Computed values

formula	system	method	remark	result
gaseous SbMe2I	-	PBE0-D3(BJ)	-	Sb-C distance (centre to ligand) 2.150 Å; Sb-I distance (centre to ligand) 2.735 Å; intrinsic atomic orbital charge on the central Sb 0.72 e; Bader charge on the central Sb 1.07 e
zinc-blende SiC	Ga atom occupying a C lattice site (GaC), charge -1, no free-carrier scattering	HSE06 (partly with r2SCAN force constants) + T-matrix and Boltzmann transport	the same calculation in r2SCAN missed its lab check on dopants that give free carriers; the defect's scattering is probably a little low; may not be converged in the phonon mesh	lattice thermal conductivity at 300 K (1e17 defects/cm³) 537 W/(m K); lattice thermal conductivity at 300 K (1e18 defects/cm³) 508 W/(m K); lattice thermal conductivity at 300 K (1e19 defects/cm³) 398 W/(m K); lattice thermal conductivity at 300 K (1e20 defects/cm³) 213 W/(m K)